Calculated properties

Ti2AlN in P63/mmc
functional: HSE06+D3
cell volume per atom: 12.3 Å^3/atom